First-principles data

r2SCAN run on AgCuMgSnTe4 in I-4, +2% [001] uniaxial strain (remark: without LO-TO splitting) finished: highest phonon wavenumber at q = 0 (without LO–TO splitting) = 256 cm⁻¹
MACE-MPA-0 (machine-learned potential) run on HfMnFeP2 in F222 finished: volume per atom = 12.6 Å³ per atom
HSE06 run on NaKInGaF6 in F-43m, +3% shear strain between [001] and [110] finished: lowest q = 0 optical phonon frequency ν_opt (minus sign if imaginary) = 24.26 cm⁻¹
SevenNet-l3i5 (machine-learned potential) run on TiNbRh4Al2 in Pmm2 finished: bulk modulus K = 166 GPa
HSE06 run on CaMnSi2O6 in R-3 finished: largest atomic spin magnetic moment = 4.498 μB
PBEsol run on Al4P2AsSb in Amm2, (001) biaxial strain, ε_∥ = +1.5%, ε_⊥ = 0 finished: strain energy = 5.075 meV atom⁻¹, mean in-plane stress (negative in compression) = 2.303 GPa
HSE06 run on Cd3Zn2Se3STe in Cm, +2% uniaxial strain along [010] finished: theoretical direct gap E_g,dir = 1.421 eV, strain energy = 1.812 meV atom⁻¹, uniaxial stress (tension positive) = 1.076 GPa
PBEsol run on ZnAl2SnP4 in I-42m finished: CBM effective mass = 0.40 m0
EAM (force field) run on Ag8Al in I4/mmm, +3% biaxial strain in the (110) plane finished: strain energy = 5.837 meV atom⁻¹, mean in-plane stress (negative in compression) = 1.599 GPa
r2SCAN run on Y2AlInO6 in Cm, -2% biaxial strain in the (100) plane finished: strain energy = 9.274 meV atom⁻¹, mean in-plane stress (negative in compression) = -5.926 GPa
HSE06 run on TiCu4ZnAl2 in P4/mmm finished: lowest q = 0 optical phonon frequency ν_opt (minus sign if imaginary) = 103.9 cm⁻¹
r2SCAN run on In5AlAs6 in R3 finished: directionally averaged hole effective mass (harmonic mean) = 0.105 m0
PBEsol run on RhAsSe in P2_13 finished: ε(0) = 26.3
PBEsol run on Mn4TlAl in Cmmm finished: formation enthalpy = 0.17 eV/atom
HSE06 run on MgPd2Zn in P4/mmm finished: volume per atom = 15.0 Å³ per atom
PBEsol run on Ca2Ni3 in P-3m1, keeping the Sr2Ni3 lattice (remark: without LO-TO splitting) finished: highest phonon wavenumber at q = 0 (without LO–TO splitting) = 267 cm⁻¹